- Pa2Np2S7 (space group Cm): r²SCAN shifted to the HSE06 gap refractive index at long wavelengths 4.10, electronic permittivity 16.8, refractive index at 589 nm 2.74, birefringence at long wavelengths 1.216, birefringence at 589 nm 0.612, onset of direct absorption at 1 per μm 0.63 eV
- Cs2ZnSnCl6 (space group Fm-3m): r²SCAN+rVV10 shifted to the HSE06 gap refractive index at long wavelengths 1.97, electronic permittivity 3.86, refractive index at 589 nm 2.06, Abbe number 12, onset of direct absorption at 1 per μm 3.49 eV, calculated onset above band gap 0.82 eV
- Rb2NaMoF6 (space group Fm-3m): r²SCAN+U shifted to the HSE06 gap refractive index at long wavelengths 1.52, electronic permittivity 2.31, refractive index at 589 nm 1.53, Abbe number 71, onset of direct absorption at 1 per μm 7.89 eV, calculated onset above band gap 3.40 eV
- KCoIO6 (space group P312): r²SCAN shifted to the HSE06 gap refractive index at long wavelengths 1.95, electronic permittivity 3.81, refractive index at 589 nm 2.03, birefringence at long wavelengths 0.219, birefringence at 589 nm 0.266, Abbe number 16
- C11H7N5 (space group Cc): r²SCAN+rVV10 shifted to the HSE06 gap refractive index at long wavelengths 1.90, electronic permittivity 3.63, refractive index at 589 nm 1.99, birefringence at long wavelengths 0.642, birefringence at 589 nm 0.765, Abbe number 13
- Hg3CdS4 (space group Pmn21): r²SCAN+rVV10 shifted to the HSE06 gap refractive index at long wavelengths 2.74, electronic permittivity 7.49, refractive index at 589 nm 2.69, birefringence at long wavelengths 0.023, birefringence at 589 nm 0.026, onset of direct absorption at 1 per μm 0.91 eV
- Rb3KAg2Sb2 (space group Pm): r²SCAN+rVV10 shifted to the HSE06 gap refractive index at long wavelengths 2.60, electronic permittivity 6.74, refractive index at 589 nm 3.29, birefringence at long wavelengths 0.437, birefringence at 589 nm 0.802, onset of direct absorption at 1 per μm 2.24 eV
- Sn2P2O7 (space group P-1): r²SCAN+rVV10 shifted to the HSE06 gap refractive index at long wavelengths 1.83, electronic permittivity 3.36, refractive index at 589 nm 1.88, birefringence at long wavelengths 0.086, birefringence at 589 nm 0.107, Abbe number 26
- Cs2KRhF6 (space group Fm-3m): r²SCAN shifted to the HSE06 gap refractive index at long wavelengths 1.56, electronic permittivity 2.43, refractive index at 589 nm 1.57, Abbe number 69, onset of direct absorption at 1 per μm 7.82 eV, calculated onset above band gap 3.18 eV
- Cs4Na2BiAs (space group P-6m2): r²SCAN shifted to the HSE06 gap + SOC refractive index at long wavelengths 2.85, electronic permittivity 8.12, refractive index at 589 nm 2.56, birefringence at long wavelengths 0.187, birefringence at 589 nm 0.114, onset of direct absorption at 1 per μm 0.81 eV
- K2CeUN4 (space group P2/m): r²SCAN shifted to the HSE06 gap + SOC refractive index at long wavelengths 2.42, electronic permittivity 5.83, refractive index at 589 nm 2.57, birefringence at long wavelengths 0.519, birefringence at 589 nm 0.636, onset of direct absorption at 1 per μm 2.89 eV
- Ce2ThO6 (space group Immm): r²SCAN shifted to the HSE06 gap refractive index at long wavelengths 2.29, electronic permittivity 5.24, refractive index at 589 nm 2.40, birefringence at long wavelengths 0.005, birefringence at 589 nm 0.004, Abbe number 14
- PdTeO3 (space group C2/m): r²SCAN+rVV10 shifted to the HSE06 gap refractive index at long wavelengths 2.53, electronic permittivity 6.41, refractive index at 589 nm 2.71, birefringence at long wavelengths 0.277, birefringence at 589 nm 0.303, onset of direct absorption at 1 per μm 2.93 eV
- La4Rh4O11 (space group Pm): r²SCAN shifted to the HSE06 gap refractive index at long wavelengths 5.00, electronic permittivity 25.0, refractive index at 589 nm 2.94, birefringence at long wavelengths 4.377, birefringence at 589 nm 1.086, onset of direct absorption at 1 per μm 0.52 eV
- RbCuCl2 (space group R-3m): r²SCAN+rVV10 shifted to the HSE06 gap refractive index at long wavelengths 1.50, electronic permittivity 2.25, refractive index at 589 nm 1.52, birefringence at long wavelengths 0.079, birefringence at 589 nm 0.082, Abbe number 39
- Co2O3 (space group R-3c): r²SCAN+U shifted to the HSE06 gap refractive index at long wavelengths 2.65, electronic permittivity 7.01, refractive index at 589 nm 2.81, birefringence at long wavelengths 0.070, birefringence at 589 nm 0.091, Abbe number 13
- CaMgBiI (space group R-3m): r²SCAN+rVV10 shifted to the HSE06 gap refractive index at long wavelengths 2.67, electronic permittivity 7.13, refractive index at 589 nm 3.11, birefringence at long wavelengths 0.058, birefringence at 589 nm 0.214, onset of direct absorption at 1 per μm 2.26 eV
- CsYZn2Cl8 (space group R-3): r²SCAN+rVV10 shifted to the HSE06 gap refractive index at long wavelengths 1.75, electronic permittivity 3.05, refractive index at 589 nm 1.77, birefringence at long wavelengths 0.011, birefringence at 589 nm 0.012, Abbe number 41
- C22H16Cd3N30S6 (space group P-1): r²SCAN+rVV10 shifted to the HSE06 gap refractive index at long wavelengths 1.80, electronic permittivity 3.25, refractive index at 589 nm 1.84, birefringence at long wavelengths 0.148, birefringence at 589 nm 0.161, Abbe number 29
- LiFeF3 (space group P21/m): r²SCAN+U shifted to the HSE06 gap refractive index at long wavelengths 1.48, electronic permittivity 2.19, refractive index at 589 nm 1.49, birefringence at long wavelengths 0.025, birefringence at 589 nm 0.026, Abbe number 69
- Li4BeBr6 (space group Cc): r²SCAN+rVV10 shifted to the HSE06 gap refractive index at long wavelengths 1.74, electronic permittivity 3.02, refractive index at 589 nm 1.77, birefringence at long wavelengths 0.003, birefringence at 589 nm 0.004, Abbe number 40
- PuBr2Cl2 (space group Cmmm): r²SCAN+rVV10 shifted to the HSE06 gap refractive index at long wavelengths 2.02, electronic permittivity 4.07, refractive index at 589 nm 2.18, birefringence at long wavelengths 0.209, birefringence at 589 nm 0.315, onset of direct absorption at 1 per μm 2.42 eV
- YFeO4 (space group I41/amd): r²SCAN+U shifted to the HSE06 gap refractive index at long wavelengths 2.46, electronic permittivity 6.04, refractive index at 589 nm 3.65, birefringence at long wavelengths 0.460, birefringence at 589 nm 1.074, onset of direct absorption at 1 per μm 2.00 eV
- LaMnO4 (space group P21/c): r²SCAN+U shifted to the HSE06 gap refractive index at long wavelengths 2.15, electronic permittivity 4.62, refractive index at 589 nm 2.24, birefringence at long wavelengths 0.166, birefringence at 589 nm 0.207, Abbe number 15